formula, system, functional, remark, mean ICOHP of the intact back bonds to S before the modification (surface Mo bonded to 1 Cl of the added atoms) [eV], mean ICOHP of the intact back bonds to S after the modification (surface Mo bonded to 1 Cl of the added atoms) [eV]
single layer of MoS2 in which 1.4 S per nm² have been exchanged for Cl, in-plane supercell area: 1.40 nm2, r2SCAN+rVV10, from a provisional projection, -3.46, -3.48